GGA-PBEsol gives VNaCs2ClF5 [I4mm] (ferromagnetic (110) sheets with alternating magnetization) a density of 4.161 g/cm³ and a mean distance to the nearest neighbour of 2.264 Å.